When the (100) surface plane of Cd$_4$MgSe$_2$Te$_3$ in I$\bar{4}$m2 (6.7 Å film) is calculated with PBEsol, the electron affinity is 3.89 eV.
When the (001) surface plane of cesium triiodide in Pnma (5.0 Å film) is calculated with HSE06@PBE, the electron affinity is 3.68 eV.
When the (11-20) surface of InGa2Al2Sb5 in R3m (8.8 Å film) is calculated with PBE+D3(BJ), the electron affinity is 3.98 eV.
When the (010) surface of Sc2GaN3 in Immm (6.8 Å film) is calculated with PBE, the electron affinity is 3.07 eV.
We ran PBE+D3(BJ) on a nanosheet of Ga$_2$SeS in P$\bar{3}$m1 (3 layers) (remark: doubtful) and found that its electron affinity is 4.08 eV.
We ran r2SCAN+rVV10 on a nanosheet of BiSb$_3$SeTe$_5$ in Cm (1 layer) and found that its electron affinity is 4.25 eV.
We ran PBEsol on the (11$\bar{2}$0) surface plane of Zn$_3$BeS$_3$Se in R3m (3.8 Å film) and found that its electron affinity is 3.10 eV.
We ran PBEsol+D3(BJ) on the (010) surface of In2AlPAs2 in Cm (6.3 Å film) and found that its electron affinity is 4.58 eV.